Calculations on tetragonal Sc4Zr2Ti3Al19 (113) [P4/mmm] with r²SCAN+rVV10 yield a surface energy σ of 1.8 J m-2.
Calculations on rhombohedral Mg9Ge2S8 (11-23) [R3m] with DFT-r2SCAN (remark: may be polar) yield a surface energy σ of 0.7 J m-2.
Calculations on trigonal Ti2AgN (0001) [P-3m1] with DFT-r2SCAN yield a surface energy σ of 0.9 J m-2.
Calculations on enargite Cu3AsS4 (120) with r²SCAN+rVV10 yield a surface energy σ of 0.5 J m-2.
Calculations on cubic Er2Pt2O7 (110) [Fd-3m] with DFT-r2SCAN yield a surface energy σ of 2.4 J m-2.
Calculations on tetragonal Cu2NiSiTe4 (111) [I-42m] with DFT-r2SCAN yield a surface energy σ of 0.4 J m-2.
Calculations on the (001) surface of triclinic LiIn7Ge7O24(SO4) [P1] with DFT-r2SCAN (remark: may be polar) yield a surface energy σ of 1.0 J m-2.
With DFT-r2SCAN, we obtain for tetragonal YMn2B2C (101) [I4/mmm] a surface energy σ of 1.9 J m-2.